Compound & Space group & System & Functional & Remark & Result \\
\hline
MoSi$_2$ & - & surface step with line direction [1$\bar{1}$1] on the (110) plane, C11b structure, unreconstructed, one layer high, from the vicinal (3 2 -1) surface with terraces 9.8 Å wide, third lowest-energy edge termination in PBEsol at midway chemical potentials, whose least coordinated atom is Mo with 5 neighbours, with 1 fewer Si atom per period than the crystal and its terraces would have, for the Mo atom with 5 neighbours within 3.13 Å & DFT (PBEsol) & - & atomic shift from the bulk-truncated position perpendicular to the vicinal plane (positive toward the vacuum) -0.14 Å; average bond length change relative to bulk -4.0 %; occupied d-band center relative to the Fermi level -1.94 eV \\
Al-doped antipolar orthorhombic Pbca Hf$_{0.5}$Zr$_{0.5}$O$_2$ with 6.25% Al on the cation sites and 1.56% charge-compensating O vacancies on the O sites & - & in-plane lattice fixed to the polar phase's (111) plane at 0% biaxial strain, most stable orientation of this phase, one Hf$_{15}$Zr$_{15}$Al$_2$O$_{63}$ special quasirandom structure & HSE06 on r2SCAN+rVV10 geometries & not checked against measurements & highest occupied electronic level measured from that of the polar Pca2_1 film, with energies lined up at the anions 0.01 eV; conduction-band offset relative to the polar Pca21 film (anion-aligned) 0.17 eV \\
Mo native oxide, modeled as a-MoO$_3$ with 4.1 OH/nm² & - & reaction Ru(dmpd)2 → C14H21Ru* + H* (by C-H scission; Ru(dmpd)2 = bis(2,4-dimethylpentadienyl)ruthenium), A = 1.46 nm² per cell & optB88-vdW//r2SCAN+rVV10 & not checked against measurements; one patch of a glass that a learned potential made & reaction energy with the products still adsorbed, referenced to the separated reactants -0.25 eV \\
water-induced Si–O bond scission of Si(OCH$_2$CH$_3$)$_3$-OCH$_2$CH$_3$ in aqueous medium & - & neat H₂O, 3 added explicit H₂O, direct route other than the lowest-lying one located, no intermediate adduct & LC-ωPBE-D3(BJ)/SMD//B3LYP-D4 & this method missed its lab check & ΔG‡(25 °C, largest rise from reactants or any earlier minimum) 102.3 kJ mol⁻¹ \\
aqueous cleavage of the Si-O bond of Si(OH)2-O in the ring Si(OH)2O(Si(OH)2O)3 (a cluster model of SiO2) by water & - & pure water, 3 explicit water molecules added, via the associative pathway & PBE0-D3(BJ)/SMD//B3LYP-D4 & this method missed its lab check; the change with temperature is unreliable & log10 k (Eyring, per bond, k in s⁻¹, 80 °C, pure water) -0.2; log10 k (Eyring, per bond, k in s⁻¹, 160 °C, pure water) 1.2 \\
an isolated pair of neutral Mg and Sn atoms & - & lowest electronic state found, relative to the separate atoms & scalar-relativistic PBE0 & not checked against measurements & interaction potential at an internuclear distance of 1.8 Å 5.058 eV; interaction potential at an internuclear distance of 2 Å 1.915 eV; interaction potential at an internuclear distance of 2.2 Å 0.247 eV; interaction potential at an internuclear distance of 2.4 Å -0.561 eV \\
gas-phase dissociative electron attachment e⁻ + In(MeCp)Me → In(MeCp) + CH3⁻ & - & - & B2GP-PLYP-D3(BJ)//ωB97X-D3(BJ) & not checked against measurements & thermochemical threshold at 0 K 0.18 eV \\
elementary step cyclo[C(CC)CCHCHCHCH]* + O* -> cyclo[C(CC)CCCHCHCH]* + OH* on the Ru(10$\bar{1}$5) surface & - & - & rev-vdW-DF2 & this method missed its lab check & barrier height from the separately adsorbed reactants 1.79 eV \\
disordered RuO$_2$ adlayer on Ru(0001) with surface OH coverage of 3.8 per nm² (model of native RuOx on Ru) & - & reaction O-H* + Ru(tmm)(CO)3 → O-Ru(CO)3(tmm·H)* (Ru(tmm)(CO)3 = tricarbonyl(trimethylenemethane)ruthenium) at a full inhibitor layer of (dimethylamino)trimethylsilane (bound by SiMe3(NMe2) + H* → SiC3H9* + C2H7N; 2.5 per nm²), less one molecule per cell,, surface cell area 1.57 nm², p = 10 Pa & transition-state theory on optB88-vdW//r2SCAN+rVV10 & not checked against measurements; its electronic state is in doubt; one patch of a glass that a learned potential made; other bonds change too; with estimated vibrations & log10[k(250 °C)/s⁻¹] for the adsorbed precursor state reacting 0.7 \\
Hg & P6/mmm & r²SCAN geometry & hybrid DFT (HSE06) & the lattice has imaginary phonons at 295 K in one or more functionals & mean Fermi velocity v$_F$ 13.4 ×10⁵ m/s \\
(001)-oriented polar orthorhombic Hf$_{0.5}$Zr$_{0.5}$O$_2$ (space group Pca2_1) between short-circuited (110)-oriented molybdenum electrodes & - & 8 cation planes thick, ordered alloy, bcc Mo strained to fit the film, abrupt single-domain model, polarization counted from cubic fluorite, with 1 O removed for each outermost cation at its top interface, at the top electrode & LDA on r2SCAN+rVV10 geometries & the same calculation in r2SCAN+rVV10 missed its lab check; includes any change in the interface's bonding & change in electron barrier height on polarisation reversal (pointing away from the electrode minus towards it) 0.78 eV \\
a-In-Ga-O (cation ratio In:Ga = 1:1) & - & In atom (bonded to 5 O at 2.03 to 2.41 Å), quenched, defect-free, sample ID 3 & LAK on r2SCAN geometries & such values missed their lab check, which had only other elements; a learned potential made the glass & ¹¹⁵In NQCC (C_Q) -308 MHz \\
GaN & - & Si$_\text{Ga}$-V$_\text{Ga}$ complex, charge 0, spin 1, about C1 symmetry, nucleus: Si with 4 N at 1.70 to 1.80 Å, part of the defect, 5.15 Å from the atom with the most spin & r2SCAN on HSE06 geometries & the ground state is unsure & spin-up minus spin-down electron count in the atom's Voronoi cell 0.000 electrons \\
freestanding (001)-oriented ZrO$_2$ thin film 3 cation layers thick, cut from the ferroelectric orthorhombic Pca2_1 phase & - & spontaneous polarization along c, (1×2) supercell, 1 O²⁻/53 Å² shifted from the − face to the + face & HSE06 on r2SCAN+rVV10 geometries & not checked against measurements & parent-crystal ΔE vs. bulk monoclinic (P21/c) 62.7 meV per cation \\
the gas-phase ion-pair formation e⁻ + In(OAc) → In⁺ + OAc⁻ + e⁻ & - & - & PBE0-D3(BJ)//ωB97X-D3(BJ) & not checked against measurements & thermochemical threshold at 0 K 6.97 eV \\
amorphous-phase Ir$_{65}$N$_{35}$ & - & liquid-quenched & r2SCAN on PBEsol geometries & some light atoms bonded to each other; partly a metal with trapped N2 molecules; its elements have begun to separate, so it may depend on the cell's size; not fully relaxed; a learned potential made the glass & rough relative contribution of iridium to the PDOS at the Fermi level 94 %; rough relative contribution of nitrogen to the PDOS at the Fermi level 6 % \\